Computed values

We ran r2SCAN with HSE06 band edges on Er on Zr's site in HfZrO4 (Cmmm) (with the pure elements as reservoirs) (remark: the guest's 4f shell is frozen; not checked against measurements) and found that its defect formation energy at mid-gap is 0.82 eV and its ground-state defect charge for E_F − E_V = E_g/2 is -1 e.